hydroxylated monoclinic ZrO2 (-111) facet with 4.5 μ-OH groups per nm², Si atom (bonded to 2 H and N, and to 2 O of the surface) of intact adsorbed SiH3(NiPr2), coverage = 0.75/nm2 | HSE06 ΔSCF on r2SCAN+rVV10 geometries (remark: its lab check passed, but had no case like this; a bond of the surface opens) | EB(Si 2p3/2) (adsorbate-free surface E_vac = 0, calibrated to one experimental line): 105.56 eV
m-hafnium dioxide, pair made of a C substitutional on O and the O vacancy, at O sites with 4 Hf neighbors (average 2.20 Å) and 3 Hf neighbors (average 2.08 Å), spin moment 1 μB in the -1 charge state and 0 μB in the -2 charge state, with the -2 charge state in a metastable structure | DD-r2SCAN (remark: such values missed their lab check) | lattice relaxation energy in charge state -1, starting from the relaxed structure of charge state -2: 1.01 eV | Huang–Rhys factor for lattice relaxation after the charge-state change -2 → -1, evaluated in charge state -1: 34 | effective mode energy in charge state -1, one-dimensional -1/-2 configuration coordinate: 24 meV | lattice relaxation energy in charge state -2, starting from the relaxed structure of charge state -1: 0.93 eV | Huang–Rhys factor for lattice relaxation after the charge-state change -1 → -2, evaluated in charge state -2: 31 | effective mode energy in charge state -2, one-dimensional -1/-2 configuration coordinate: 23 meV